Calculated properties

ordered Cd₀.₂Hg₀.₆Mg₀.₂S (R3m), P = 1.5 GPa
functional: SCAN
computed lowest direct band-gap energy E_dir: 0.330 eV

ScHf3C2Se2 (P3m1)
functional: DFT (r2SCAN)
V/N: 15.9 Å³/atom

Ir₃Co (Pm3̄m), under biaxial strain of +2.4% in the (001) plane, other dimensions fixed
functional: PBEsol+SOC
electronic density of states near the Fermi level (within about 0.2 eV): 1.492 states/eV per atom
Fermi velocity averaged over the Fermi surface: 3.451 10⁵ m/s

ZnMg₃N₂O (P4/mmm)
functional: hybrid DFT (HSE06)
min. optical phonon freq. at Γ (imag. as negative): 154.4 1/cm

Ag₂SiTe₃ (Imm2)
functional: r2SCAN+SOC
formation energy from the elements: -0.08 eV atom⁻¹

PbGeAs2 (I-42d)
functional: hybrid DFT (HSE06)
computed lowest direct band-gap energy E_dir: 0.270 eV
median of the energy distribution of optical transitions: 2.180 eV

SnPb₂S₃ (Pmmn), (001)-plane biaxial strain: -0.5%
functional: DFT (LDA)
ΔE vs. the undeformed cell: 0.768 meV atom⁻¹
average in-plane normal stress (+ tensile, − compressive): -0.945 GPa

Au2SnP2 (P-3m1)
functional: MS-B86bl
remark: doubtful: it includes the strain energy of another functional's geometry
formation energy from the elements: 0.18 eV atom⁻¹

PtCo₄Ti (F4̄3m)
functional: DFT (PBEsol)
V/N: 11.9 Å³/atom

Sn₂VS₄Se₂ (P3̄m1)
functional: rev-vdW-DF2
formation energy from the elements: -0.52 eV atom⁻¹

In4BP5 (R3m)
functional: DFT (PBEsol)
formation energy from the elements: 0.01 eV atom⁻¹

Pt₃SSe₃Te₂ (Cm), (001)-plane biaxial strain: +1%
functional: PET-OMat-S (machine-learned potential)
V/N: 23.2 Å³/atom

K₂O (P4₂/mnm)
functional: DFT (LDA)
remark: doubtful
mh* (harmonic average over directions): 3.567 m_0

AlRhMo₂ (P4/mmm)
functional: DFT (LDA)
remark: doubtful: the average over energy may be far from the value at the Fermi level itself, and can even change the other way
electronic density of states near the Fermi level (within about 0.2 eV): 0.717 states/eV per atom

MgHf₄N₂Te (P6̄m2)
functional: SevenNet-0 (machine-learned potential)
min. optical phonon freq. at Γ (imag. as negative): 36.68 1/cm

ScCrC2 (P4/nmm)
functional: mBEEF
V/N: 10.4 Å³/atom